With BEEF-vdW, we obtain for the tetragonal SrGaAlSe4 (101) surface (space group P4/nbm) (4.8 Å film) an electron affinity of 3.62 eV.
With DFT (r2SCAN), we obtain for the (100) surface of Pu2Ni2Sn (space group P4/mbm) (3.5 Å film) (remark: not the ground state) an average DOS within approximately ±0.2 eV of the Fermi level of 1.020 states/eV per atom and an electron spin polarization in an energy window around E<sub>F</sub> of 52.47 %.
With vdW-DF-cx, we obtain for Ge<sub>4</sub>Ga<sub>4</sub>Bi<sub>4</sub>SeS<sub>3</sub> (space group P3m1) (remark: doubtful: it includes the strain energy of another functional's geometry) an energy relative to the composition-weighted average of GeGaBiSe and GeGaBiS in their P3m1 forms of -0.696 meV per atom.
With PET-OMat-S (machine-learned potential), we obtain for Au<sub>Ag</sub> in SrAg<sub>2</sub>Al<sub>5</sub> (space group Immm) (substitution level 1/8) an energy of substitution of -1.05 eV.